DFT results

According to CCSD(T)//ωB97X-D3(BJ), the gas-phase reaction e + Pd(OAc) → Pd⁺ + OAc + 2e (remark: not checked against measurements) has a thermochemical threshold at 0 K of 11.25 eV.